{"formula": "Cl at the Σ3 (111)[1-10] symmetric tilt grain boundary in bcc Mo", "case": "substituting for Mo, 2.91 solute atoms per nm²", "xc": "LAK + Landauer transport", "remark": "the same calculation in r2SCAN missed its lab check on pure metals' clean boundaries; the solute changed the boundary's structure; may not be converged", "change in specific resistance relative to the clean grain boundary [fΩ m²]": 0.248, "specific resistance (resistance × area) [fΩ m²]": 1.06, "mean electron reflectivity [%]": 55.1, "Landauer G/A [×10¹⁵ S/m²]": 0.5220}